First-principles data

At the HSE level, a complex of N replacing O and Sc replacing Mg in B1 MgO shows a binding energy Eb for Fermi energy at mid-gap (> 0 is attractive) of 1.00 eV, a binding energy Eb for Fermi energy at the conduction band edge (> 0 is attractive) of 0.73 eV and a binding energy Eb for neutral pair from neutral constituents (> 0 is attractive) of 4.82 eV.

According to r²SCAN, a complex of a C interstitial and a N interstitial in c-Si has a binding energy Eb for (C_i-N_i)⁰ from C_i⁰ + N_i⁰ (> 0 is attractive) of 3.33 eV and a binding energy Eb for (C_i-N_i)⁻ from C_i⁰ + N_i⁻ (> 0 is attractive) of 3.29 eV.